First-principles data

Crystal  Space group  Theory  Remark  Formation energy per atom [eV atom⁻¹]
La2GaSi3  Pmm2  rev-vdW-DF2  doubtful: it includes the strain energy of another functional's geometry  -0.68